Compound & Space group & Functional & Remark & max. atomic spin moment m$_{s}$ [μ_B] \\
\hline
MnPbTeO$_{6}$ & P312 & hybrid DFT (HSE06) & not the ground state & 2.750 \\